Simulation summary

e + SiHFClBr → Br + SiHFCl+ + 2e (dissociative ionization, gas phase) by B2GP-PLYP-D3(BJ)//ωB97X-D3(BJ) (remark: not checked against measurements) -> thermodynamic threshold energy at 0 K 12.05 eV
the gas-phase ion-pair formation e⁻ + RuCl(CO)4 → Ru(CO)4⁺ + Cl⁻ + e⁻ by ωB97M-V//ωB97X-D3(BJ) (remark: not checked against measurements) -> thermodynamic threshold energy at 0 K 6.50 eV
dissociative electron ionisation of an isolated HfH₂F molecule giving neutral HfHF, H⁺ and 2 outgoing electrons by ωB97M-V//ωB97X-D3(BJ) (remark: not checked against measurements; a structure keeps a stray imaginary mode; spin-contaminated) -> thermodynamic threshold energy at 0 K 16.62 eV
gas-phase dissociative ionization e⁻ + WO2(NMe2)2 → WO(NMe2)2 + O⁺ + 2 e⁻ by PBE0-D3(BJ)//ωB97X-D3(BJ) (remark: not checked against measurements) -> thermodynamic threshold energy at 0 K 20.96 eV
the gas-phase dissociative electron attachment e⁻ + TeO2Cl2 → TeO2Cl⁻ + Cl by CCSD(T)//ωB97X-D3(BJ) (remark: not checked against measurements) -> thermodynamic threshold energy at 0 K -2.18 eV
reaction ReO₂Cl₃(g) + e⁻ → ReOCl₃⁺(g) + O⁻(g) + e⁻ by ωB97M-V//ωB97X-D3(BJ) (remark: not checked against measurements) -> thermodynamic threshold energy at 0 K 11.75 eV
gas-phase dissociative ionization e⁻ + HfI(NMe2)2 → Hf(NMe2)2 + I⁺ + 2 e⁻ by B2GP-PLYP-D3(BJ)//ωB97X-D3(BJ) (remark: not checked against measurements; includes a large, rough spin-orbit shift) -> thermodynamic threshold energy at 0 K 14.10 eV
the gas-phase dissociative ionization e⁻ + CoCl2(PMe3) → CoCl2 + PMe3⁺ + 2 e⁻ by ωB97M-V//ωB97X-D3(BJ) (remark: not checked against measurements) -> thermodynamic threshold energy at 0 K 9.08 eV
dissociative electron attachment to gas-phase GeCl₃Br yielding Cl⁻ and GeCl₂Br by B2GP-PLYP-D3(BJ)//ωB97X-D3(BJ) (remark: not checked against measurements) -> thermodynamic threshold energy at 0 K 0.20 eV
gas-phase ion-pair formation e⁻ + nOctSH → CH2CH2CH2CH2CH2CH2SH⁻ (rearranged) + C2H5⁺ + e⁻, parent molecule: 1-octanethiol by CCSD(T)//ωB97X-D3(BJ) (remark: not checked against measurements) -> thermodynamic threshold energy at 0 K 9.24 eV
dissociative electron attachment to gas-phase SnOF yielding F⁻ and SnO by ωB97M-V//ωB97X-D3(BJ) (remark: not checked against measurements) -> thermodynamic threshold energy at 0 K -0.22 eV
e + GeF₂(NH₂)₂ → NH₂ + GeF₂(NH₂)+ + 2e (dissociative ionization, gas phase) by PBE0-D3(BJ)//ωB97X-D3(BJ) (remark: not checked against measurements) -> thermodynamic threshold energy at 0 K 12.20 eV
reaction Mo(CO)₅(OH₂)(g) + e⁻ → Mo(CO)₄(OH₂)⁻(g) + CO(g) by ωB97M-V//ωB97X-D3(BJ) (remark: not checked against measurements) -> thermodynamic threshold energy at 0 K 0.33 eV
Cl atom elimination from WSCl₂ upon gas-phase electron capture to leave the WSCl⁻ anion by ωB97M-V//ωB97X-D3(BJ) (remark: not checked against measurements; a ground state's spin is unsure) -> thermodynamic threshold energy at 0 K 2.30 eV
gas-phase dissociative ionization e⁻ + Al(SiMe3)Cl2 → AlCl2⁺ + SiMe3 + 2 e⁻ by CCSD(T)//ωB97X-D3(BJ) (remark: not checked against measurements) -> thermodynamic threshold energy at 0 K 10.95 eV
e + WF(NH₂) → F + W(NH₂)+ + 2e (dissociative ionization, gas phase) by r2SCAN-D4//ωB97X-D3(BJ) (remark: not checked against measurements; a ground state's spin is unsure) -> thermodynamic threshold energy at 0 K 12.60 eV